Computed values

We ran PBEsol on tetragonal ZnCdO<sub>2</sub> (P4/mmm, no. 123) (remark: doubtful: the cell and its end members may not have kept one structure) and found that its alloy formation enthalpy from the Fm-3m parent compounds CdO and ZnO is 109.0 meV/atom.